formula & system & functional & remark & reaction energy to the adsorbed products, relative to the separated reactants [eV] & reaction energy including product desorption, relative to the separated reactants [eV] & energy required to desorb the gaseous product [eV] \\
\hline
amorphous HfO2 with 6.7 OH per nm² & reaction O-H* + SiH3Cl → O-SiH3* + HCl, 1.19 nm² cell & r2SCAN+rVV10 & not checked against measurements; one patch of a glass that a learned potential made; other bonds change too & -0.52 & -0.13 & 0.39 \\